Calculated properties

| formula | symmetry | functional | result |
|---|---|---|---|
| Ag₆AlF₁₂ | #148 | DFT-r2SCAN | ratio of bulk to shear moduli (K/G) 5.02; longitudinal speed of sound 3.86 km/s; speed of sound (transverse waves) 1.53 km/s; Debye sound velocity v_D 1.74 km/s; Debye temperature T_D 215 K; minimal lattice thermal conductivity (k_min) 0.67 W/m·K |
| Ag₈Au₃ | #12 | DFT-r2SCAN | bulk modulus B_0 116 GPa |
| Ca₁₀V₆O₂₅ | #174 | DFT-r2SCAN | energy separation between the two highest valence bands 0.18 eV |
| Ho5NiPb3 | P63/mcm | DFT-r2SCAN | single-crystal elastic constant C11 131 GPa; single-crystal elastic constant C12 49.4 GPa; single-crystal elastic constant C13 38.2 GPa; single-crystal elastic constant C33 88.6 GPa; single-crystal elastic constant C44 35.8 GPa |
| Ca2PtAg | P21/m | DFT-r2SCAN | width of the hyperbolic region 0.00 eV; average interband ε₂ between 800 and 2500 nm 19 |
| AcNi₃Cu₂ | #191 | DFT-r2SCAN | formation energy from the elements -0.16 eV/atom |
| DyWO₄Br | #2 | DFT-r2SCAN | 5d orbital population per Dy atom (occupied states) 1.2; dysprosium 5d band centre (filled states only, valence band top at zero) -3.91 eV; 5d orbital population per W atom (occupied states) 3.1; tungsten 5d band centre (filled states only, valence band top at zero) -5.26 eV; 2p orbital population per O atom (occupied states) 4.8; oxygen 2p band centre (filled states only, valence band top at zero) -3.75 eV |
| GdRh₃C | #221 | DFT-r2SCAN | bulk modulus B_0 210 GPa |
| C₂₉H₂₉NO₈S₂ | #1 | r²SCAN+rVV10 | average QTAIM charge of C 0.12 e; average QTAIM charge of H 0.07 e; average QTAIM charge of O -1.29 e; average QTAIM charge of N -1.37 e; average QTAIM charge of S 3.18 e |
| TlPuGeO₅ | #2 | DFT-r2SCAN | electron band mass 20.00 m₀ |
| NaLaHgF₆ | #143 | DFT-r2SCAN | minimum sodium–fluorine bond distance d_min 2.29 Å; minimum mercury–fluorine bond distance d_min 2.37 Å; minimum lanthanum–fluorine bond distance d_min 2.41 Å |
| Ti₅VZn₂ | #139 | DFT-r2SCAN | Ti 3d projected DOS at the Fermi level (states/eV per Ti atom) 0.88; V 3d projected DOS at the Fermi level (states/eV per V atom) 0.51; Zn 3d projected DOS at the Fermi level (states/eV per Zn atom) 0.012 |
| Sr2Zn4GaAl3 | P-4m2 | DFT-r2SCAN | lightness (L*) 80; a* -3; CIELAB b* 3; C*_ab 4 |
| Mn₂HfSnO₆ | #146 | r²SCAN+U shifted to the HSE06 gap | refractive index at 589 nm (E ⊥ c) 2.05; refractive index for 589 nm light polarised parallel to the c-axis 2.01 |
| Mg₃Ga₂Cr₁₂Se₂₄ | #119 | DFT-r2SCAN | 4s orbital population per Ga atom (occupied states) 1.1; gallium 4s band centre (filled states only, valence band top at zero) -7.62 eV; 4p orbital population per Ga atom (occupied states) 1.7; 3d orbital population per Cr atom (occupied states) 4.7; chromium 3d band centre (filled states only, valence band top at zero) -2.17 eV; 4p orbital population per Se atom (occupied states) 4.7 |
| K₃TlBi₂S₆ | #12 | r²SCAN+rVV10 | conduction-band effective mass along b 0.67 m₀; electron effective mass at 5° from the a axis 0.72 m₀; electron m* at 5° relative to the a–b plane normal 2.9 m₀ |